DFT results

| crystal | space group | method | volume-normalized absorption cross section of a small nanosphere in water (400–700 nm) [μm²/μm³] | volume-normalized absorption cross section of a small nanosphere in water (700–1350 nm) [μm²/μm³] |
|---|---|---|---|---|
| tetragonal Ag5F4Se | I4/m | r2SCAN | 9.0 | 12 |